| crystal | case | theory | remark | position of the band's lowest-lying mode in the harmonic approximation [cm⁻¹] | highest harmonic normal-mode frequency within the band [cm⁻¹] |
|---|---|---|---|---|---|
| SiO2(101) (α-cristobalite, 4.9 single silanols/nm²) | band of the Si-O stretch of OH bonded to Si (mixed with the motion of the slab's own bonds; bend of OH bonded to Si; 2 modes per cell) at the reacting site before the step O-SiMe3* + ZnEt2 → O-ZnEt* + SiMe3Et (earlier: SiMe3(NMe2) binds at O-H and loses NMe2 as HNMe2), cell area 1.6 nm² | r2SCAN+rVV10 | such values missed their lab check in r2SCAN+rVV10 | 952 | 979 |